RPBE-D3//r2SCAN+rVV10 predicts that adsorption structure of WF6 on bare, non-hydroxylated m-ZrO2(-111) (coverage 0.75 per nm², reacted: split into WF5 (on O and Zr) and F (on Zr), 1 W-F bond opened) (remark: not checked against measurements; other products may be lower) has an energy change on reactive adsorption of the gas-phase molecule (negative if exothermic) of -1.62 eV.

r2SCAN with semicore states predicts that an O atom (bonded to 1 In, 1 Ga and 1 Zn at 1.80 to 2.17 Å) (the higher in coupling of 2 such) in low-density amorphous InGaZnO4 (5.24 g/cm³) (defect-free, quenched sample 6) (remark: such values missed their lab check; a learned potential made the glass) has a ¹⁷O C_Q of 5.41 MHz.

LAK on r2SCAN geometries predicts that an In atom (bonded to 6 O; to 5 O without the defect; 3.87 Å from the defect) at interstitial H (charge -1; as H on metal; nearest metals In at 1.9 Å, In at 2.0 Å, Zn at 3.1 Å, Zn at 3.2 Å and In at 3.3 Å) in amorphous indium gallium zinc oxide with an atomic ratio of In:Ga:Zn = 2:1:2 (remark: such values missed their lab check, which had only other elements; a learned potential made the glass; the structure isn't a minimum in HSE06; usually not the lowest form at this charge) has a ¹¹⁵In quadrupolar coupling constant C_Q of -207 MHz.

rev-vdW-DF2 gives CH3C overlayer on CoSi2(110) with both Co and Si exposed (1.21 nm² cell) (remark: not checked against measurements; the surface itself rearranges; lies above a mixture of thinner and denser layers in rev-vdW-DF2) a mean formation energy per adsorbate at 9.1 per nm², against CH4(g) and H2(g) of 2.12 eV.

transition-state theory with Eckart tunneling on r2SCAN-D4//ωB97X-D3(BJ) gives the ligand redistribution SiH2Cl2(g) + AlI3(g) → SiHCl2I(g) + AlHI2(g) (remark: not checked against measurements) a log10 of the high-pressure-limit rate constant (cm³ molecule⁻¹ s⁻¹) at 100 °C of -25.3, a log10 of the high-pressure-limit rate constant (cm³ molecule⁻¹ s⁻¹) at 200 °C of -23.2, a log10 of the high-pressure-limit rate constant (cm³ molecule⁻¹ s⁻¹) at 300 °C of -21.9 and a log10 of the high-pressure-limit rate constant (cm³ molecule⁻¹ s⁻¹) at 400 °C of -20.9.

r2SCAN+rVV10 predicts that trifluoroacetylacetone (enol) adsorbed on Si(100)-(2×1), with one H on each dimer atom (coverage 0.85 per nm², intact) (remark: at best metastable, as a reacted form is lower in r2SCAN+rVV10) has a nearest nonbonded approach of adsorbate C to surface H of 2.72 angstrom.

HISS predicts that the near-interfacial N-on-O defect (H added) in Al2O3 (amorphous) on In2O3(001) (bixbyite) (2.5 Å into the bixbyite In2O3 from interface 1) (remark: one site in one model; the passivant doesn't stay bonded at the defect; not checked against measurements) has a hydrogen binding energy (positive when bound, relative to the free atom) for a charge-conserving reaction at q = +3 of 3.00 eV, a hydrogen binding energy (positive when bound, relative to the free atom) for a charge-conserving reaction at q = +2 of 2.95 eV and a binding energy E_B of H (free-atom reference, ε_F = E_VBM of cubic bixbyite In2O3, positive for exothermic binding) of 4.82 eV.

TASK gives the Ca-Zn-Al compound CaZn2Al2 [I4/mmm, no. 139] (remark: not checked against measurements) a ρ₀λ product along a (constant mean free path approximation) of 11.5 ×10⁻¹⁶ Ω m², a (ρ₀λ)_c, constant mean free path of 13.0 ×10⁻¹⁶ Ω m² and a (ρ₀λ)_avg, average over transport directions, constant mean free path of 12.0 ×10⁻¹⁶ Ω m².